Relaxed structures from a DFT study of Ge on Si's site next to O on C's site in SiC (P63mc)

They can include metastable forms and reference structures, such as a clean host or a free molecule. Learned potentials proposed many of the starting structures, and made any amorphous part.

A periodic cell (C199GeOSi199, charge +1, net moment 1 μB), relaxed in DD-r2SCAN (15.1% exact exchange):
400
Lattice="15.3472 0 0 -7.6736 13.2911 0 0 0 20.0951" pbc="T T T"
Si 0 0 0
Si 3.069 0 0.001
Si 6.138 0 0
Si 9.208 0 -0.002
Si 12.277 0 -0.002
Si -1.535 2.658 0
Si 1.535 2.659 0.003
Si 4.603 2.659 0.003
Si 7.674 2.658 0
Si 10.743 2.658 -0.001
Si 0 5.317 0
Si 3.069 5.318 0
Si 6.139 5.317 0
Si -6.139 10.633 -0.002
Si -3.069 10.633 -0.002
C -1.535 2.656 1.884
C 1.536 2.655 1.889
C 4.602 2.655 1.889
C 7.673 2.656 1.884
C 10.743 2.656 1.883
C -3.069 5.314 1.883
C 0 5.315 1.884
C 3.069 5.316 1.884
C 6.138 5.315 1.884
C 9.208 5.314 1.883
C -1.534 7.972 1.882
C 1.535 7.974 1.882
C 4.604 7.974 1.882
C 7.673 7.972 1.882
C 10.743 7.971 1.882
C -3.069 10.631 1.885
C 0 10.631 1.882
C 3.069 10.632 1.882
C 6.138 10.631 1.882
C 9.208 10.631 1.885
C -7.673 13.289 1.886
C -4.604 13.288 1.887
C -1.536 13.289 1.886
C 1.534 13.29 1.883
C 4.604 13.29 1.883
Si -0.001 1.771 2.512
Si 3.069 1.766 2.518
Si 6.139 1.771 2.512
Si 9.208 1.771 2.511
Si 12.277 1.771 2.511
Si -1.534 4.428 2.51
Si 1.535 4.429 2.511
Si 4.603 4.429 2.511
Si 7.673 4.428 2.51
Si 10.743 4.428 2.51
Si -3.069 7.085 2.508
Si 0.001 7.086 2.509
Si 3.069 7.088 2.51
Si 6.137 7.086 2.509
Si 9.207 7.085 2.508
Si -4.604 9.742 2.506
Si -1.533 9.743 2.506
Si 1.535 9.745 2.509
Si 4.603 9.745 2.509
Si 7.671 9.743 2.506
Si -6.139 12.403 2.511
Si -3.07 12.403 2.511
Si 0.001 12.403 2.509
Si 3.069 12.404 2.509
Si 6.138 12.403 2.509
C 0 1.769 4.403
C 3.069 1.758 4.419
C 6.138 1.769 4.403
C 9.208 1.77 4.402
C 12.278 1.77 4.402
C -1.534 4.427 4.402
C 1.536 4.427 4.401
C 4.602 4.427 4.401
C 7.672 4.427 4.402
C 10.743 4.427 4.401
C -3.069 7.083 4.4
C 0.002 7.085 4.4
C 3.069 7.087 4.401
C 6.136 7.085 4.4
C 9.207 7.083 4.4
C -4.604 9.739 4.4
C -1.532 9.74 4.4
C 1.535 9.745 4.401
C 4.603 9.745 4.401
C 7.67 9.74 4.4
C -6.139 12.398 4.409
C -3.07 12.398 4.409
C 0 12.402 4.401
C 3.069 12.403 4.401
C 6.138 12.402 4.401
Si 6.142 -0.001 5.018
Si 15.343 -0.001 5.018
Si 1.534 2.657 5.022
Si 4.605 2.657 5.022
Si 7.673 2.655 5.022
Si 10.743 2.655 5.021
Si 13.812 2.655 5.022
Si 0.002 5.313 5.02
Si 3.069 5.315 5.021
Si 6.137 5.313 5.02
Si 9.207 5.31 5.02
Si 12.278 5.31 5.02
Si -1.532 7.966 5.016
Si 1.535 7.972 5.02
Si 4.603 7.972 5.02
Si 7.67 7.966 5.016
Si 10.743 7.964 5.015
Si -3.065 10.621 5.005
Si 0.002 10.63 5.018
Si 3.069 10.632 5.02
Si 6.136 10.63 5.018
Si 9.203 10.621 5.005
Si -4.604 13.275 5.035
Si 1.535 13.289 5.02
Si 4.603 13.289 5.02
C -1.533 2.655 6.908
C 1.537 2.656 6.905
C 4.601 2.656 6.905
C 7.671 2.655 6.908
C 10.743 2.654 6.907
C 0.003 5.313 6.904
C 3.069 5.316 6.907
C 6.135 5.313 6.904
C 9.206 5.31 6.906
C 12.279 5.31 6.906
C -1.53 7.964 6.902
C 1.535 7.974 6.906
C 4.603 7.974 6.906
C 7.668 7.964 6.902
C 10.743 7.962 6.905
C -3.063 10.612 6.904
C -0.002 10.63 6.906
C 3.069 10.632 6.906
C 6.141 10.63 6.906
C 9.201 10.612 6.904
C -1.533 13.288 6.903
C 1.534 13.288 6.905
C 4.604 13.288 6.905
C 7.672 13.288 6.903
C -4.604 13.252 6.971
Si 1.519 0.892 7.536
Si 4.619 0.892 7.536
Si 7.677 0.884 7.534
Si 10.743 0.883 7.534
Si 13.808 0.884 7.534
Si 0 3.544 7.536
Si 3.069 3.546 7.536
Si 6.139 3.544 7.536
Si 9.208 3.538 7.535
Si 12.278 3.538 7.535
Si -1.532 6.192 7.532
Si 1.535 6.202 7.535
Si 4.603 6.202 7.535
Si 7.67 6.192 7.532
Si 10.743 6.187 7.532
Si -3.063 8.83 7.525
Si 9.201 8.83 7.525
Si 0.001 8.856 7.531
Si 3.069 8.86 7.533
Si 6.137 8.856 7.531
Si -4.604 11.449 7.458
Si -1.532 11.52 7.519
Si 1.535 11.518 7.531
Si 4.604 11.518 7.532
Si 7.671 11.52 7.519
O -4.604 11.06 9.234
C 7.679 0.882 9.426
C 10.743 0.882 9.425
C 13.807 0.882 9.426
C 1.461 0.954 9.41
C 4.677 0.954 9.41
C 9.209 3.538 9.425
C 12.277 3.538 9.425
C -0.011 3.563 9.427
C 3.069 3.557 9.428
C 6.149 3.563 9.427
C -1.536 6.195 9.423
C 1.533 6.209 9.426
C 4.606 6.209 9.426
C 7.674 6.195 9.423
C 10.743 6.186 9.423
C -3.06 8.821 9.419
C 9.199 8.821 9.419
C -0.005 8.861 9.423
C 3.069 8.864 9.424
C 6.143 8.861 9.423
C -1.581 11.524 9.411
C 1.525 11.52 9.423
C 4.613 11.52 9.423
C 7.719 11.524 9.411
Si 9.211 0.001 10.048
Si 12.275 0.001 10.048
Si -1.535 2.659 10.049
Si 7.674 2.66 10.049
Si 10.743 2.654 10.048
Si -0.002 5.325 10.049
Si 3.069 5.329 10.049
Si 6.141 5.325 10.049
Si 9.206 5.306 10.047
Si 12.28 5.306 10.047
Si 10.743 7.943 10.049
Si -1.522 7.952 10.048
Si 1.536 7.979 10.047
Si 4.602 7.979 10.047
Si 7.66 7.952 10.048
Si -3.029 10.551 10.034
Si -0.008 10.63 10.044
Si 3.069 10.633 10.046
Si 6.146 10.63 10.044
Si 9.167 10.551 10.034
Si 6.148 0.012 10.053
Si 15.338 0.012 10.053
Ge 3.069 0.18 10.137
Si 1.521 2.701 10.057
Si 4.617 2.701 10.057
C 0.004 0.005 11.932
C 6.134 0.005 11.932
C 9.207 0.002 11.931
C 12.278 0.002 11.931
C -1.534 2.66 11.932
C 1.533 2.675 11.941
C 4.605 2.675 11.941
C 7.672 2.66 11.932
C 10.743 2.658 11.931
C -3.069 5.315 11.93
C -0.002 5.325 11.933
C 3.069 5.326 11.934
C 6.141 5.325 11.933
C 9.208 5.315 11.93
C -1.538 7.977 11.929
C 1.533 7.981 11.93
C 4.606 7.981 11.93
C 7.676 7.977 11.929
C 10.743 7.97 11.928
C -6.111 10.648 11.893
C -3.098 10.648 11.893
C -0.008 10.639 11.924
C 3.069 10.638 11.928
C 6.146 10.639 11.924
C 3.069 0.038 12.054
Si -1.538 9.749 12.549
Si 7.676 9.749 12.549
Si 0.001 1.782 12.567
Si 3.069 1.816 12.602
Si 6.137 1.782 12.567
Si 9.208 1.775 12.562
Si 12.278 1.775 12.562
Si -1.534 4.433 12.562
Si 1.532 4.445 12.568
Si 4.606 4.445 12.568
Si 7.672 4.433 12.562
Si 10.743 4.429 12.561
Si -3.069 7.084 12.561
Si 0.001 7.094 12.564
Si 3.069 7.097 12.562
Si 6.138 7.094 12.564
Si 9.207 7.084 12.561
Si -4.604 9.738 12.559
Si 1.533 9.752 12.558
Si 4.605 9.752 12.558
Si -6.143 12.417 12.577
Si -3.066 12.417 12.577
Si -0.001 12.411 12.562
Si 3.069 12.409 12.561
Si 6.139 12.411 12.562
C 10.743 4.432 14.45
C -3.07 7.09 14.448
C 9.209 7.09 14.448
C -4.604 9.751 14.443
C -1.543 9.754 14.437
C 1.532 9.752 14.446
C 4.606 9.752 14.446
C 7.681 9.754 14.437
C -0.001 12.41 14.449
C 3.069 12.409 14.449
C 6.139 12.41 14.449
C 0.002 1.776 14.455
C 3.069 1.795 14.48
C 6.136 1.776 14.455
C 9.207 1.775 14.45
C 12.278 1.775 14.45
C -1.534 4.433 14.451
C 1.533 4.44 14.456
C 4.605 4.44 14.456
C 7.673 4.433 14.451
C -0.002 7.095 14.451
C 3.069 7.096 14.45
C 6.14 7.095 14.451
C -6.143 12.404 14.458
C -3.066 12.404 14.458
Si -0.002 0.005 15.077
Si 3.069 0.009 15.075
Si 6.141 0.005 15.077
Si 9.208 0.004 15.072
Si 12.277 0.004 15.072
Si -1.535 2.662 15.074
Si 1.531 2.671 15.086
Si 4.607 2.671 15.086
Si 7.673 2.662 15.074
Si 10.743 2.66 15.072
Si -3.07 5.317 15.072
Si -0.002 5.323 15.075
Si 3.069 5.324 15.076
Si 6.14 5.323 15.075
Si 9.208 5.317 15.072
Si -4.604 7.975 15.071
Si -1.537 7.978 15.069
Si 1.534 7.98 15.072
Si 4.604 7.98 15.072
Si 7.676 7.978 15.069
Si -6.138 10.636 15.076
Si -3.071 10.636 15.076
Si -0.002 10.638 15.068
Si 3.069 10.637 15.07
Si 6.141 10.638 15.068
C 0 0.003 16.958
C 3.069 0.003 16.958
C 6.139 0.003 16.958
C 9.207 0.002 16.955
C 12.278 0.002 16.955
C -1.535 2.661 16.957
C 1.532 2.664 16.965
C 4.607 2.664 16.965
C 7.673 2.661 16.957
C 10.743 2.66 16.955
C -3.07 5.318 16.955
C -0.001 5.32 16.957
C 3.069 5.32 16.958
C 6.14 5.32 16.957
C 9.208 5.318 16.955
C -4.604 7.977 16.953
C -1.536 7.979 16.952
C 1.534 7.978 16.954
C 4.604 7.978 16.954
C 7.675 7.979 16.952
C -6.138 10.634 16.956
C -3.071 10.634 16.956
C -0.003 10.635 16.951
C 3.069 10.635 16.953
C 6.141 10.635 16.951
Si 1.534 0.89 17.588
Si 4.604 0.89 17.588
Si 7.674 0.888 17.586
Si 10.743 0.887 17.584
Si 13.812 0.888 17.586
Si -0.002 3.548 17.589
Si 3.069 3.549 17.59
Si 6.141 3.548 17.589
Si 9.208 3.546 17.585
Si 12.277 3.546 17.585
Si -1.536 6.205 17.583
Si 1.534 6.206 17.585
Si 4.604 6.206 17.585
Si 7.674 6.205 17.583
Si 10.743 6.204 17.583
Si -3.07 8.862 17.584
Si -0.001 8.863 17.582
Si 3.069 8.863 17.583
Si 6.139 8.863 17.582
Si 9.208 8.862 17.584
Si -4.604 11.522 17.585
Si -1.535 11.521 17.584
Si 1.534 11.52 17.581
Si 4.604 11.52 17.581
Si 7.674 11.521 17.584
C 1.535 0.886 19.477
C 4.603 0.886 19.477
C 7.673 0.886 19.475
C 10.743 0.886 19.473
C 13.813 0.886 19.475
C -0.001 3.545 19.478
C 3.069 3.545 19.478
C 6.139 3.545 19.478
C 9.208 3.544 19.474
C 12.277 3.544 19.474
C -1.535 6.203 19.473
C 1.534 6.203 19.474
C 4.604 6.203 19.474
C 7.674 6.203 19.473
C 10.743 6.203 19.473
C -3.07 8.861 19.474
C -0.001 8.861 19.472
C 3.069 8.861 19.472
C 6.139 8.861 19.472
C 9.208 8.861 19.474
C -4.604 11.519 19.475
C -1.535 11.519 19.474
C 1.534 11.519 19.472
C 4.604 11.519 19.472
C 7.674 11.519 19.474
Si -3.07 5.316 20.093
Si 9.208 5.316 20.093
Si -4.604 7.973 20.092
Si -1.535 7.974 20.093
Si 1.535 7.975 20.093
Si 4.604 7.975 20.093
Si 7.673 7.974 20.093
Si 0 10.633 20.092
Si 3.069 10.633 20.092
Si 6.138 10.633 20.092

A periodic cell (C199GeOSi199), relaxed in DD-r2SCAN (15.1% exact exchange):
400
Lattice="15.3472 0 0 -7.6736 13.2911 0 0 0 20.0951" pbc="T T T"
Si -0.004 0.006 0.004
Si 3.067 0 0
Si 6.137 0 -0.002
Si 1.527 2.658 0.005
Si 4.6 2.659 0
Si 3.065 5.318 0.001
Si 6.134 5.318 -0.001
Si 1.532 7.976 0
Si 4.6 7.976 0.001
Si 7.669 7.978 -0.001
Si -3.071 10.633 -0.001
Si -0.002 10.633 -0.001
Si 3.067 10.634 0
Si 6.135 10.635 0
Si 9.205 10.636 0.001
C -0.007 0.011 1.894
C 3.067 0 1.883
C 6.137 0 1.882
C 9.205 0 1.88
C 1.522 2.657 1.895
C 4.596 2.659 1.882
C 7.662 2.661 1.877
C 10.721 2.665 1.86
C 13.795 2.665 1.875
C -0.001 5.321 1.87
C 3.062 5.317 1.885
C 6.131 5.319 1.883
C 9.197 5.322 1.878
C 12.261 5.329 1.864
C -1.538 7.976 1.88
C 1.531 7.975 1.885
C 4.599 7.977 1.885
C 7.667 7.979 1.883
C 10.734 7.982 1.878
C -3.071 10.633 1.882
C -0.001 10.633 1.883
C 3.066 10.634 1.885
C 6.134 10.637 1.885
C 9.203 10.64 1.885
C 4.598 13.284 1.863
Si -0.021 1.783 2.525
Si 3.064 1.77 2.512
Si 6.13 1.772 2.509
Si 9.192 1.773 2.5
Si 12.244 1.764 2.463
Si 1.527 4.431 2.515
Si 4.597 4.43 2.513
Si 7.664 4.433 2.509
Si 10.731 4.435 2.497
Si -1.547 4.455 2.473
Si -3.079 7.099 2.502
Si -0.004 7.088 2.512
Si 3.065 7.089 2.515
Si 6.133 7.091 2.513
Si 9.201 7.094 2.509
Si -1.536 9.747 2.511
Si 1.533 9.746 2.515
Si 4.601 9.749 2.514
Si -4.609 9.753 2.51
Si 7.669 9.752 2.513
Si -6.143 12.412 2.516
Si -3.07 12.404 2.511
Si -0.002 12.404 2.511
Si 3.068 12.407 2.512
Si 6.133 12.41 2.512
C 12.217 1.762 4.324
C -1.56 4.473 4.343
C 3.061 1.765 4.397
C 6.128 1.769 4.398
C 9.181 1.771 4.388
C 1.526 4.425 4.406
C 4.596 4.428 4.403
C 7.662 4.432 4.399
C 10.726 4.437 4.39
C -3.082 7.108 4.39
C -0.004 7.08 4.405
C 3.066 7.086 4.405
C 6.134 7.091 4.403
C 9.2 7.096 4.399
C -1.532 9.744 4.401
C 1.538 9.745 4.406
C -4.609 9.758 4.4
C 4.604 9.75 4.404
C 7.671 9.754 4.403
C -6.144 12.419 4.405
C -3.066 12.401 4.4
C 0.003 12.402 4.401
C 3.076 12.412 4.409
C 6.137 12.414 4.404
C -0.06 1.807 4.455
Si 13.687 2.717 4.872
Si 9.209 0.002 5.021
Si 12.287 0.023 5.024
Si 15.339 0.009 5.038
Si 1.535 2.657 5.034
Si 4.597 2.655 5.025
Si 7.656 2.659 5.019
Si 10.703 2.66 4.998
Si -0.016 5.298 5.025
Si 3.062 5.312 5.028
Si 6.129 5.318 5.024
Si 9.193 5.324 5.019
Si 12.254 5.344 5
Si -1.536 7.971 5.022
Si 1.531 7.968 5.026
Si 4.6 7.977 5.024
Si 7.667 7.981 5.023
Si 10.733 7.988 5.019
Si -6.142 10.642 5.025
Si -3.066 10.63 5.022
Si 0.003 10.63 5.024
Si 3.073 10.638 5.026
Si 6.138 10.641 5.025
Si -4.598 13.287 5.024
Si -1.532 13.288 5.022
O 13.245 2.886 6.467
C 9.227 0.004 6.905
C 12.352 0.091 6.918
C 1.654 2.597 6.893
C 4.626 2.651 6.909
C 7.654 2.658 6.903
C 10.657 2.669 6.89
C -0.04 5.25 6.904
C 3.065 5.305 6.912
C 6.129 5.319 6.908
C 9.187 5.328 6.904
C 12.234 5.366 6.889
C -4.613 7.99 6.904
C -1.532 7.959 6.906
C 1.531 7.955 6.91
C 4.602 7.977 6.908
C 7.666 7.984 6.908
C -6.128 10.629 6.909
C -3.054 10.619 6.907
C 0.011 10.626 6.908
C 6.146 10.645 6.909
C 3.087 10.651 6.91
C -7.619 13.267 6.914
C -4.562 13.261 6.908
C -1.516 13.283 6.906
Si 1.597 0.853 7.537
Si 4.628 0.878 7.537
Si 7.685 0.886 7.534
Si 10.76 0.906 7.534
Si 3.101 3.533 7.544
Si 6.137 3.544 7.536
Si 9.161 3.554 7.533
Si 12.128 3.618 7.455
Si -1.541 6.18 7.533
Si 1.511 6.159 7.538
Si 4.595 6.204 7.538
Si 7.659 6.212 7.535
Si 10.714 6.23 7.532
Si -3.064 8.851 7.535
Si 0.002 8.85 7.535
Si 3.071 8.862 7.537
Si 6.134 8.87 7.537
Si 9.205 8.866 7.536
Si -4.584 11.501 7.538
Si -1.523 11.511 7.535
Si 1.544 11.522 7.534
Si 7.69 11.511 7.542
Si 4.632 11.563 7.537
Si 13.973 0.938 7.623
Ge 0.006 3.319 7.628
C 1.553 0.881 9.433
C 4.617 0.882 9.429
C 7.683 0.886 9.425
C 10.755 0.885 9.424
C 3.086 3.538 9.436
C 6.146 3.544 9.428
C 9.211 3.546 9.422
C 12.307 3.527 9.35
C -1.525 6.192 9.425
C 1.536 6.195 9.429
C 4.604 6.203 9.428
C 7.672 6.205 9.425
C 10.744 6.2 9.421
C -3.064 8.854 9.425
C 0.004 8.856 9.425
C 3.072 8.861 9.426
C 6.14 8.864 9.427
C 9.212 8.858 9.427
C -4.594 11.512 9.429
C -1.527 11.515 9.426
C 1.541 11.519 9.425
C 4.613 11.525 9.427
C 7.686 11.514 9.432
C 13.833 0.871 9.485
C 0.038 3.54 9.565
Si 9.217 -0.001 10.045
Si 7.679 2.657 10.048
Si 10.755 2.655 10.027
Si -3.059 5.308 10.025
Si 6.14 5.317 10.048
Si 9.208 5.318 10.045
Si -4.6 7.971 10.047
Si -1.529 7.967 10.045
Si 1.538 7.97 10.045
Si 4.606 7.975 10.048
Si 7.674 7.976 10.047
Si -3.06 10.626 10.048
Si 0.007 10.629 10.046
Si 3.076 10.634 10.044
Si 6.146 10.635 10.049
Si -1.524 13.287 10.048
Si 1.567 2.648 10.09
Si -1.517 2.651 10.073
Si 4.617 2.654 10.053
Si 0.012 5.317 10.075
Si 3.073 5.311 10.05
Si -6.129 10.628 10.051
Si -7.649 13.28 10.07
Si -4.589 13.284 10.053
Si 4.612 13.287 10.06
C 9.215 -0.001 11.929
C 4.613 2.654 11.938
C 7.679 2.657 11.931
C 10.753 2.661 11.917
C 3.073 5.314 11.936
C 6.141 5.316 11.932
C 9.21 5.316 11.929
C 12.281 5.307 11.916
C -4.601 7.972 11.93
C -1.53 7.971 11.93
C 1.539 7.972 11.931
C 4.607 7.974 11.932
C 7.676 7.975 11.931
C -6.132 10.63 11.935
C -3.063 10.629 11.932
C 0.006 10.63 11.93
C 3.075 10.633 11.93
C 6.143 10.633 11.933
C -7.661 13.287 11.948
C -4.593 13.286 11.938
C -1.527 13.288 11.932
C 4.606 13.29 11.942
C 1.554 2.647 11.964
C 13.807 2.658 11.951
C 0.004 5.323 11.954
Si 0.006 1.77 12.571
Si 3.083 1.764 12.577
Si 6.146 1.769 12.562
Si 9.215 1.773 12.552
Si 12.278 1.771 12.567
Si -1.532 4.431 12.567
Si 1.54 4.428 12.571
Si 4.608 4.428 12.562
Si 7.676 4.43 12.558
Si 10.746 4.429 12.552
Si -3.066 7.083 12.552
Si 0.004 7.091 12.569
Si 3.072 7.087 12.561
Si 6.141 7.088 12.56
Si 9.21 7.088 12.558
Si -4.598 9.744 12.561
Si -1.529 9.743 12.559
Si 1.54 9.745 12.558
Si 4.608 9.746 12.56
Si 7.678 9.746 12.561
Si -6.128 12.401 12.57
Si -3.061 12.4 12.562
Si 0.006 12.403 12.559
Si 3.073 12.403 12.563
Si 6.144 12.404 12.565
C 9.212 1.772 14.444
C 7.674 4.43 14.448
C 10.744 4.43 14.444
C -3.068 7.086 14.444
C 9.209 7.089 14.448
C -1.532 9.745 14.449
C 1.538 9.746 14.449
C 0.003 12.404 14.449
C 0.001 1.772 14.458
C 3.077 1.768 14.463
C 6.142 1.77 14.452
C 12.276 1.771 14.455
C -1.535 4.431 14.455
C 1.537 4.43 14.459
C 4.606 4.428 14.453
C 0.003 7.091 14.456
C 3.071 7.088 14.452
C 6.14 7.088 14.45
C -4.601 9.746 14.45
C 4.606 9.747 14.451
C 7.676 9.747 14.451
C -6.133 12.403 14.457
C -3.065 12.403 14.452
C 3.071 12.403 14.452
C 6.141 12.405 14.454
Si 0.003 -0.001 15.075
Si 9.21 0 15.068
Si 12.278 -0.001 15.072
Si -1.535 2.658 15.073
Si 1.538 2.656 15.076
Si 4.608 2.657 15.076
Si 7.676 2.658 15.068
Si 10.743 2.659 15.069
Si -3.07 5.316 15.069
Si 0.001 5.317 15.073
Si 3.072 5.316 15.074
Si 6.14 5.316 15.07
Si 9.209 5.317 15.066
Si -4.603 7.974 15.068
Si -1.534 7.974 15.07
Si 1.537 7.975 15.073
Si 4.605 7.974 15.071
Si 7.675 7.975 15.07
Si -6.136 10.631 15.073
Si -3.066 10.631 15.071
Si 0.003 10.632 15.069
Si 3.071 10.632 15.071
Si 6.141 10.632 15.072
Si -4.599 13.288 15.078
Si -1.531 13.289 15.072
C 9.206 5.318 16.95
C 0 0 16.958
C 3.07 -0.001 16.961
C 6.139 0 16.955
C 9.207 0 16.952
C 12.277 -0.001 16.955
C -1.536 2.659 16.956
C 1.535 2.657 16.959
C 4.604 2.658 16.959
C 7.672 2.658 16.952
C 10.74 2.66 16.952
C -0.001 5.317 16.956
C 3.07 5.316 16.958
C 6.138 5.317 16.954
C 12.275 5.318 16.952
C -4.605 7.976 16.952
C -1.536 7.975 16.954
C 1.535 7.976 16.956
C 4.604 7.975 16.956
C 7.672 7.976 16.954
C -6.14 10.633 16.957
C -3.07 10.633 16.955
C 0 10.633 16.954
C 3.069 10.632 16.954
C 6.139 10.633 16.956
Si 1.534 0.886 17.587
Si 4.604 0.886 17.586
Si 7.673 0.887 17.582
Si 10.741 0.887 17.579
Si 13.812 0.886 17.582
Si -0.001 3.544 17.583
Si 3.068 3.544 17.587
Si 6.137 3.545 17.583
Si 9.204 3.547 17.577
Si 12.275 3.546 17.579
Si -1.537 6.204 17.58
Si 1.535 6.204 17.583
Si 4.603 6.203 17.585
Si 7.671 6.204 17.581
Si 10.739 6.205 17.578
Si -3.071 8.861 17.582
Si -0.001 8.861 17.582
Si 3.069 8.861 17.584
Si 6.138 8.861 17.584
Si 9.207 8.862 17.582
Si -4.604 11.518 17.586
Si -1.535 11.519 17.583
Si 1.534 11.519 17.582
Si 4.603 11.517 17.581
Si 7.673 11.52 17.586
C 1.532 0.887 19.478
C 4.602 0.887 19.475
C 7.671 0.887 19.472
C 10.739 0.887 19.467
C 13.809 0.887 19.471
C -0.004 3.545 19.472
C 3.063 3.544 19.478
C 6.133 3.547 19.472
C 9.199 3.549 19.464
C 12.271 3.548 19.467
C -1.539 6.204 19.469
C 1.534 6.205 19.471
C 4.6 6.204 19.475
C 7.667 6.206 19.471
C 10.734 6.207 19.466
C -3.073 8.862 19.472
C -0.002 8.861 19.472
C 3.066 8.862 19.475
C 6.135 8.863 19.474
C 9.203 8.864 19.472
C -4.606 11.519 19.475
C -1.536 11.519 19.473
C 1.533 11.519 19.472
C 4.601 11.516 19.468
C 7.67 11.523 19.478
Si 9.206 0 20.091
Si 7.667 2.661 20.089
Si 10.731 2.663 20.078
Si 13.807 2.661 20.086
Si -0.001 5.32 20.086
Si 9.2 5.32 20.088
Si 12.268 5.323 20.081
Si -1.537 7.976 20.092
Si 10.737 7.979 20.09
Si 4.6 13.287 20.082
